r²SCAN run on CrLiGeO4 (space group P4122, #91) finished: largest atomic moment = 2.40 μB, magnetisation = 0.00 T, lead of parallel spins over the best other order = -26 meV per magnetic atom
r2SCAN+U run on Cs2V5O13 (space group I4mm) finished: net magnetic moment = 0.00 μB/atom
r²SCAN run on BeZn3S4 (space group I-42m, #121) finished: volume = 18.1 Å³/atom
HSE run on tetragonal lanthanum oxide fluoride (space group P4/nmm, #129) finished: calculated least direct gap = 6.45 eV, calculated band gap with spin-orbit coupling = 6.36 eV
r2SCAN+rVV10 run on InGeSe (space group R-3m, #166) finished: density = 5.41 g/cm³, energy above competing phases = 6 meV/atom, cohesive energy = 3.57 eV/atom
r²SCAN run on MnBO3 (space group C2/c, #15) finished: bulk modulus = 159 GPa
r2SCAN+rVV10 run on Cu2ZnGeTeS3 (space group P1) finished: volume = 20.2 Å³/atom
r2SCAN+rVV10 run on Li2GeF6 (lithium hexafluorogermanate) (space group P321, #150) finished: net magnetic moment = 0.00 μB/atom
HSE run on In2AlAs3 (space group I-4m2) finished: lattice thermal conductivity along a at 300 K by the Boltzmann equation in HSE06 = 22.62 W/(m K), lattice thermal conductivity along b at 300 K by the Boltzmann equation in HSE06 = 22.62 W/(m K), lattice thermal conductivity along c at 300 K by the Boltzmann equation in HSE06 = 14.67 W/(m K), free path beyond which half of the heat is carried at 300 K by the Boltzmann equation in HSE06 = 348.2 nm, mean lattice thermal conductivity with one isotope of each element at 300 K by the Boltzmann equation in HSE06 = 20.00 W/(m K), share of the heat-carrying phonons' scattering that is by four-phonon collisions at 300 K by the Boltzmann equation in HSE06 = 12.5 %
AMSET (on r2SCAN's bands) run on Ag5YSr2S6 (space group C2/m, #12) finished: mobility of electrons in the photodiode = 32.3 cm²/(V s), mobility of holes in the photodiode = 8.4 cm²/(V s)
GGA-PBEsol run on Sc2N(10-14) slab (space group R-3m, #166) finished: surface energy = 1.34 J/m2
r2SCANh run on LiBiO3 (lithium bismuthate) (space group Pccn, #56) finished: formation energy = -1.31 eV/atom
r2SCAN+U+rVV10, without spin-orbit coupling, over all directions run on MgTiF6 (magnesium fluorotitanate) (space group R-3, #148) finished: mean electron effective mass = 42.98 m_e
GGA-PBEsol run on AuSc3 (space group Cmcm, #63) finished: net magnetic moment = 0.00 μB/atom
derived from AMSET without the carriers' screening of phonons (r2SCAN's bands fitted to HSE06's, with spin-orbit coupling), and from the phonons' Boltzmann equation (r2SCAN) run on CdCuAgSiSe4 (space group I-4, #82) finished: peak figure of merit with electrons at 600 K for the lattice scaled from 300 K = 0.429
r²SCAN run on Nd3As2Se (space group Immm) (remark: 4f moments left out) finished: net magnetic moment = 0.00 μB/atom